1. Ba2UZnO6 [No. 225], v(O)^{×}, 40 atoms per supercell, pure elements as reference: MACE-MPA-0+D3(BJ) (machine-learned potential) formation enthalpy 4.12 eV
2. CsYbS2 [No. 166], (11-20) surface, slab thickness = 7.9 Å: HSE mean distance to the closest neighbouring atom 2.808 angstrom, z_max − z_min of the slab's atomic positions 7.147 angstrom, shortest interatomic distance 2.523 angstrom
3. W2S3Te [P2/m], sheet, 3 layers: rev-vdW-DF2 conduction-band effective mass 0.57 m₀
4. ordered In0.5Al0.5Se0.75S0.25 [No. 8]: HSE (remark: doubtful: it includes the strain energy of another functional's geometry) ΔEf -0.79 eV per atom
5. NbWCo4 [P-3m1], neutral W-on-Nb antisite, 36-atom cell, from the pure elements: HSE (remark: doubtful: it includes the strain energy of another functional's geometry) formation enthalpy 0.71 eV
6. Hf5ScMn2Ru4 [No. 139]: r²SCAN (remark: doubtful: it includes the strain energy of another functional's geometry) ΔEf -0.57 eV per atom
7. ordered Cd0.4Zn0.6Se0.3S0.1Te0.6 [No. 8]: Stillinger-Weber (force field) polycrystalline shear modulus in the Voigt-Reuss-Hill approximation 24.64 GPa, E_VRH 64.49 GPa, maximum zone-centre vibrational frequency of the computational cell 381.8 cm⁻¹, mixing enthalpy with respect to R3m Cd2Zn3S2Te3 and R3m Cd2Zn3Se2Te3 2.853 meV/atom, Voigt-Reuss-Hill Poisson ratio ν_VRH 0.309, longitudinal acoustic velocity (polycrystalline average) 3.976 km s⁻¹
8. HfPd2Au [No. 123]: MACE-MPA-0 (machine-learned potential) polycrystalline shear modulus in the Voigt-Reuss-Hill approximation 54.14 GPa, E_VRH 146.3 GPa, elastic tensor component C11 199.4 GPa, elastic tensor component C12 168.7 GPa, elastic tensor component C13 118.3 GPa, elastic tensor component C33 268.5 GPa